Calculated properties

We ran SCAN on K2Ca2I5Br (#38) (remark: doubtful: it includes the strain energy of another functional's geometry) and found that its formation energy per atom is -1.99 eV/atom.
When Pb8SSe3Te4 (#166) is calculated with PET-MAD-S 1.6 (machine-learned potential), the formation energy per atom is -0.59 eV/atom.
We ran HSE06 hybrid DFT on CaAgCdSi2 (#119) and found that its formation energy per atom is -0.24 eV/atom.
We ran HSE06 hybrid DFT on In2GaBSb2As2 (Pmm2) and found that its formation energy per atom is 0.00 eV/atom.
When SnGe2SiTe8 (#81) is calculated with MACE-MPA-0 (machine-learned potential), the formation energy per atom is -0.05 eV/atom.
When PbGe3 (#63) is calculated with DFT-LDA (remark: doubtful: it includes the strain energy of another functional's geometry), the formation energy per atom is 0.16 eV/atom.
When ScPtCoIn (#216) is calculated with GAM, the formation energy per atom is -0.48 eV/atom.
When AlPt2Zn2Ga2 (#166) is calculated with r2SCAN meta-GGA, the formation energy per atom is -0.45 eV/atom.
When Zn3RhGa2 (#71) is calculated with MACE-MPA-0 (machine-learned potential), the formation energy per atom is -0.19 eV/atom.
We ran HSE06 hybrid DFT on KYIn2I2Cl4 (#1) and found that its formation energy per atom is -1.61 eV/atom.
We ran r2SCAN+SOC on NaYIn2Cl6 (#146) and found that its formation energy per atom is -1.87 eV/atom.
When Rb4Br2IClF4 (#38) is calculated with r2SCAN meta-GGA, the formation energy per atom is -2.01 eV/atom.
We ran vdW-DF-cx on Ti4ZnC2Sb (#187) and found that its formation energy per atom is -0.69 eV/atom.
When PbCd4SeTe4 (#139) is calculated with SCAN (remark: doubtful: it includes the strain energy of another functional's geometry), the formation energy per atom is -0.37 eV/atom.
When KC4N3 (P-1) is calculated with PET-MAD-S 1.6 (machine-learned potential), the formation energy per atom is 0.02 eV/atom.
When MgCuPdZn (F-43m) is calculated with WC, the formation energy per atom is -0.36 eV/atom.